DFT results

Formula; Method; Remark; Activation energy E_a (reference: reactants adsorbed separately) [eV]
the reaction SiCl* + H* → HCl* + Si* on Ru(0001); RPBE//rev-vdW-DF2; "probably too high; only an estimate, as no saddle converged"; 1.99
the reaction MoHCp(CO)3* + H* → MoH(CO)3* + CpH* on Mo(110); RPBE//rev-vdW-DF2; "only an estimate, as no saddle converged; further bonds break past the saddle"; 4.03
surface step RhCl* + H* → Rh* + HCl* on the Rh(111) surface; RPBE//rev-vdW-DF2; "only an estimate, as no saddle converged; the top lies below the separated reactants or products"; 1.25